Simulation summary

compound, space group, system, theory, result
W3MoO12, Pmm2, -1.2% uniaxial strain along [010], PET-OMAD-S (machine-learned potential), "strain-induced change in total energy 1.277 meV atom⁻¹; σ (uniaxial, tension positive) -2.367 GPa"
GeSiO4, #65, -, GW (G0W0@PBE), "computed direct gap Eg,dir 4.937 eV"